DFT results

TiHfBS (R3m) by r2SCAN+rVV10 → volume 14 Å³/atom
Rb2H2Se (C2/c), with the lattice vectors of Rb2H2Te by DFT (PBEsol) → lowest optical phonon at the zone centre (negative if imaginary) -133.6 cm⁻¹, mean electronic relative permittivity 3.426, long-wavelength refractive index (mean over directions) 1.851
NiFeMn2 (Pmm2) by hybrid DFT (HSE06) → density of states within about 0.2 eV of the Fermi level 0.531 states/eV per atom, mean Fermi velocity 4.020 10⁵ m/s, shear modulus (Hill average) 137.6 GPa, Young's modulus (Hill average) 359.4 GPa, Poisson's ratio (Hill average) 0.306, longitudinal speed of sound in a polycrystal 7.275 km/s
W5V3 (Im-3m) by DFT (r2SCAN) → electron-phonon coupling constant λ 0.212, electrons' mean free path at 300 K 18.14 nm
AlLiS2 (I-42d) by rev-vdW-DF2 → volume 20 Å³/atom
PbBaSe2 (R-3m) by GLLB-SC → hole mass (harmonic mean over directions) 0.443 m_e
NiNbSi (Imma) by hybrid DFT (HSE06) → theoretical band gap 0.0 eV
K2LaTlI6 (R3) by DFT (PBEsol) → elastic constant C33 11.45 GPa, elastic constant C44 4.21 GPa, Poisson's ratio (Hill average) 0.386, longitudinal speed of sound in a polycrystal 1.935 km/s, transverse speed of sound in a polycrystal 0.835 km/s, elastic Debye temperature 77.69 K